First-principles data

DFT-r2SCAN run on amorphous In-Ga-Zn-O (In:Ga:Zn = 3:2:1), O atom (bonded to 2 In and 1 Ga; 3.12 Å from the defect) at an O vacancy (charge 0; the missing O was bonded to 3 In and 1 Ga; nearest metals In at 1.9 Å, In at 2.1 Å, In at 2.4 Å, Ga at 2.4 Å and Ga at 3.7 Å) (remark: such values missed their lab check; a learned potential made the glass; it may ionize in a larger cell) finished: ¹⁷O C_Q = 5.18 MHz, quadrupolar asymmetry = 0.21
HSE06 on r²SCAN geometries run on amorphous Ga-Zn oxide (Ga:Zn = 2:1), O atom (bonded to 3 Ga; 3.87 Å from the defect) at interstitial H (charge +1; as a hydroxyl; nearest metals Ga at 2.4 Å, Zn at 2.5 Å, Zn at 2.6 Å, Ga at 2.8 Å and Ga at 3.1 Å) (remark: such values missed their lab check; a learned potential made the glass) finished: ¹⁷O C_Q = 6.55 MHz
DFT-r2SCAN run on amorphous In-Ga-Zn-O (In:Ga:Zn = 2:3:1), O atom (bonded to 1 In, 2 Ga and 1 Zn at 1.88 to 2.42 Å), quenched structure 3, no defects (remark: such values missed their lab check; a learned potential made the glass) finished: ¹⁷O C_Q = 3.51 MHz, quadrupolar asymmetry = 0.73
DFT-r2SCAN run on amorphous Ga-Zn-O with Ga:Zn = 5:1, O atom (bonded to 2 Ga and 1 Zn at 1.82 to 1.94 Å), quenched structure 3, no defects (remark: such values missed their lab check; a learned potential made the glass) finished: ¹⁷O C_Q = 5.36 MHz, quadrupolar asymmetry = 0.86
LAK on r²SCAN geometries run on amorphous In-Ga-Zn oxide (In:Ga:Zn = 1:4:1), O atom (bonded to 3 Ga; 2.78 Å from the defect) at an O vacancy (charge +2; the missing O was bonded to 2 Ga and 1 Zn; nearest metals Ga at 2.2 Å, Zn at 2.5 Å, Ga at 2.9 Å, Ga at 3.0 Å and Ga at 3.2 Å) (remark: such values missed their lab check; a learned potential made the glass; includes a lasting rearrangement of the glass) finished: ¹⁷O C_Q = 6.30 MHz
LAK on r²SCAN geometries run on amorphous In-Ga-O with In:Ga = 1:1, O atom (bonded to 1 In and 2 Ga; 2.50 Å from the defect) at an O vacancy holding one H (charge -1; as H on metal; the missing O was bonded to 2 In and 1 Ga; nearest metals Ga at 1.5 Å, In at 1.8 Å, In at 2.3 Å, Ga at 3.0 Å and Ga at 3.3 Å) (remark: such values missed their lab check; a learned potential made the glass; it may ionize in a larger cell; metals trap two of the electrons, and in HSE06 such forms are almost never as stable as charge +1) finished: ¹⁷O C_Q = 4.94 MHz
LAK on r²SCAN geometries run on a-InGaZnO4 at a low density of 5.24 g/cm³, O atom (neighbours Ga at 1.82 Å (which has 4 O), In at 2.16 Å (5 O), In at 2.19 Å (6 O); 3.47 Å from the defect) at an O vacancy with one H 2.3 Å away (charge +1; as H on metal; the missing O was bonded to 1 In, 1 Ga and 1 Zn; the metals nearest to the vacant site are In at 2.1 Å, Zn at 2.4 Å, Ga at 3.3 Å, In at 3.5 Å and Zn at 3.7 Å) (remark: such values missed their lab check; a learned potential made the glass; includes a lasting rearrangement of the glass; the sign means little, as η is near 1) finished: ¹⁷O C_Q = -4.05 MHz, quadrupolar asymmetry = 0.92
DFT-r2SCAN run on amorphous Ga-Zn-O with Ga:Zn = 1:1, O atom (bonded to 1 Ga and 2 Zn; 3.00 Å from the defect) at an O vacancy holding two H (charge 0; as two H on metals; the missing O was bonded to 2 Ga and 1 Zn; nearest metals Ga at 1.8 Å, Zn at 2.0 Å, Zn at 3.0 Å, Zn at 3.1 Å and Ga at 3.2 Å) (remark: such values missed their lab check; a learned potential made the glass; includes a lasting rearrangement of the glass) finished: ¹⁷O C_Q = 5.51 MHz, quadrupolar asymmetry = 0.64
DFT-r2SCAN run on amorphous In-Ga-O with In:Ga = 2:1, O atom (bonded to 4 In at 2.06 to 2.22 Å), quenched structure 4, no defects (remark: such values missed their lab check; a learned potential made the glass) finished: ¹⁷O C_Q = 2.44 MHz, quadrupolar asymmetry = 0.44
DFT-r2SCAN run on amorphous In-Ga-Zn-O (In:Ga:Zn = 2:1:2), O atom (bonded to 1 In, 1 Ga and 1 Zn; to 1 In, 1 Ga and 2 Zn without the defect; 2.84 Å from the defect) at an O vacancy (charge +2; the missing O was bonded to 1 In, 1 Ga and 1 Zn; nearest metals Zn at 2.7 Å, Zn at 2.7 Å, Ga at 2.8 Å, In at 3.1 Å and Ga at 3.6 Å) (remark: such values missed their lab check; a learned potential made the glass; includes a lasting rearrangement of the glass; the sign means little, as η is near 1) finished: ¹⁷O C_Q = -4.62 MHz, quadrupolar asymmetry = 0.92
HSE06 on r²SCAN geometries run on amorphous In-Zn-O with In:Zn = 1:5, O atom (bonded to 4 Zn at 1.86 to 1.97 Å), quenched structure 6, no defects (remark: such values missed their lab check; a learned potential made the glass) finished: ¹⁷O C_Q = -2.02 MHz
LAK on r²SCAN geometries run on amorphous In-Zn oxide (In:Zn = 2:1), O atom (bonded to 2 In and 2 Zn; 2.96 Å from the defect) at interstitial H (charge -1; as a hydroxyl; nearest metals Zn at 2.4 Å, Zn at 2.6 Å, In at 2.7 Å, In at 2.8 Å and In at 2.8 Å) (remark: such values missed their lab check; a learned potential made the glass; it may ionize in a larger cell; metals trap two of the electrons, and in HSE06 such forms are almost never as stable as charge +1; the sign means little, as η is near 1) finished: ¹⁷O C_Q = -1.96 MHz
DFT-r2SCAN run on amorphous In-Ga-Zn-O (In:Ga:Zn = 1:2:1), O atom (neighbours Ga at 1.83 Å (which has 4 O), Zn at 1.92 Å (4 O), Ga at 1.97 Å (4 O), Zn at 2.37 Å (5 O); 2.63 Å from the defect) at interstitial H (charge -1; as H on metal; nearest metals Ga at 1.6 Å, Ga at 2.7 Å, Ga at 2.9 Å, Zn at 3.2 Å and Zn at 3.4 Å) (remark: such values missed their lab check; a learned potential made the glass; usually not the lowest form at this charge) finished: ¹⁷O C_Q = 3.91 MHz, quadrupolar asymmetry = 0.44
DFT-r2SCAN run on amorphous In2O3, O atom (bonded to 4 In; 2.69 Å from the defect) at an O vacancy holding one H (charge +1; as H on metal; the missing O was bonded to 4 In; nearest metals In at 2.0 Å, In at 2.1 Å, In at 2.2 Å, In at 2.9 Å and In at 3.5 Å) (remark: such values missed their lab check; a learned potential made the glass) finished: ¹⁷O C_Q = 3.06 MHz, quadrupolar asymmetry = 0.47